First-principles data

SiBCN (amorphous, 8 at% H, model formula Si28B24N54C8H10), one NO molecule, most favorable site in one cell, center to nearest glass atom 2.88 Å before insertion, shortest contact after insertion 2.73 Å for N–N by PBE0-D3(BJ) on r2SCAN+rVV10 geometries (remark: not checked against measurements; the glass is a bond-switching model; bonds of the glass change; the search can miss sites where the gas takes an electron or reacts; for the intact gas, which may also react with the glass; counted from a lower form of the glass) → solution energy (relative to the free gas, negative if bound) -0.39 eV
TiSi (space group Pnma), Zr on Si's site, rich limits set by the pure elements or spontaneous vacancies, ignoring other compounds by optB86b-vdW on r2SCAN geometries (remark: not checked against measurements) → dissolution energy of Zr from bulk Zr (Ti-rich) 2.02 eV, dissolution energy of Zr from bulk Zr (Si-rich) 3.56 eV
WSi2 (space group I4/mmm), P trapped at a vacancy of Si, P next to 5 W and 9 Si, including the vacancy's formation, P taken from P2 gas, removed Si referred to the pure element by r²SCAN (remark: not checked against measurements; vacancy energies converge slowly with the cell's size in this crystal) → energy of solution ΔE_sol (ZPE not included) -0.51 eV, solution energy E_sol including zero-point energy -0.47 eV
V2AlC (space group P63/mmc), Ag on C's site by optB86b-vdW on r2SCAN geometries (remark: not checked against measurements) → heat of solution of silver (references: bulk Ag, diamond-phase carbon) 7.81 eV